Calculated properties

compound & system & method & remark & lower end of the estimated range of log10 of the TiN(100) versus SiO$_{2}$ uptake-rate ratio at 150 °C & lower end of the estimated range of log10 of the TiN(100) versus SiO$_{2}$ uptake-rate ratio at 250 °C & lower end of the estimated range of log10 of the TiN(100) versus SiO$_{2}$ uptake-rate ratio at 350 °C & upper limit of the base-10 logarithm of the uptake rate on TiN(100) relative to SiO$_{2}$ at 150 °C & upper limit of the base-10 logarithm of the uptake rate on TiN(100) relative to SiO$_{2}$ at 250 °C & upper limit of the base-10 logarithm of the uptake rate on TiN(100) relative to SiO$_{2}$ at 350 °C \\
\hline
bare TiN(100) versus amorphous SiO2 with 4.1 OH per nm² & initial uptake of (benzene)(1,3-cyclohexadiene)ruthenium after the inhibitor aniline (100 Pa; a layer with a one-molecule gap in each cell wherever it stays), precursor at 10 Pa & transition-state theory on optB88-vdW//r2SCAN+rVV10 (no better than guessing on published processes) & r2SCAN+rVV10 missed its lab check on sticking probabilities; first steps on ideal surfaces, not a film's selectivity; one patch of a glass that a learned potential made; the limits are for a further step that takes 1 s or no time; the slab has a lower form; this approach missed its lab check on selectivity; uptake on SiO2 may be too low; uptake on TiN(100) is rough & -24.0 & -19.8 & -16.6 & -23.0 & -15.9 & -11.0 \\